Computed values

According to r2SCAN+rVV10, an isolated slab with 10 metal-atom layers built from bulk ferroelectric Pca21 Hf$_{0.5}$Zr$_{0.5}$O$_2$ in the (111) orientation (spontaneous polarization along c, Hf/Zr/Hf/Zr plane sequence, 1 OH⁻/45 Å² added to the + face, 1 H⁺/45 Å² to the − face) (remark: not checked against measurements) has a surface stress σ$_s$ parallel to the 7.14 Å side of the cell (+ tensile, − compressive) of 5.60 N/m, a τ$_⊥$ (surface stress normal to the 7.14 Å cell edge, tension positive) of 3.05 N/m and an abs. shear surface stress (along the 7.14 Å cell axis) of 0.15 N/m.